- SrCeGd11Cu3O24(101) slab (space group P1, triclinic): r²SCAN (remark: may be polar) surface energy 1.05 J/m2
- MgIn10Se10S6 (space group R3m, rhombohedral): r²SCAN+rVV10 magnetic moment 0.00 μB/atom
- La11AgAl6B60 (space group P4/mmm, tetragonal), element: Al: r²SCAN surface energy of the lowest termination of the easiest face 1.08 J/m², work function of the lowest termination of the easiest face 4.37 eV, share of Al in the easiest face as seen from above 75 %
- rubidium trichlorostannate (space group Pnma, orthorhombic): GGA-PBEsol density 3.27 g/cm³, energy above competing phases 4 meV/atom
- BaCu2O4 (space group P4/mnc, tetragonal): a learned potential, on slabs that it relaxed and DFT didn't mean surface energy of the equilibrium shape, from slabs that a learned potential relaxed and DFT didn't 0.67 J/m², share of the equilibrium shape on its main form of face, from slabs that a learned potential relaxed and DFT didn't 80 %, flatness of the equilibrium shape, from slabs that a learned potential relaxed and DFT didn't 1, elongation of the equilibrium shape, from slabs that a learned potential relaxed and DFT didn't 2.69, sphericity of the equilibrium shape, from slabs that a learned potential relaxed and DFT didn't 0.77
- Ca6AlSi2 (space group Pnma, orthorhombic): r²SCAN volume 28.5 Å³/atom
- Sc2ON (space group Fd-3m, cubic): r²SCAN shear modulus 143 GPa, Young's modulus 347 GPa
- RbKCuVSe4 (space group P2/c): r²SCAN+rVV10 bulk modulus 22 GPa
- Pb3Bi24ThTe12Se12S4 (space group Cm, monoclinic): r²SCAN volume 33.0 Å³/atom
- Ca3SiO5 (space group P63mc): r²SCAN theoretical band gap 3.37 eV
- Cd2ZnBeSe4 (space group Pmn2_1, orthorhombic): r²SCAN shear modulus 24 GPa, Young's modulus 63 GPa
- Pb3Hf2O10 (space group Pbcn, orthorhombic), gap: G0W0, wavelength: 589, thickness: 500: G0W0@r²SCAN theoretical band gap by G0W0 to which the spectrum is moved 1.74 eV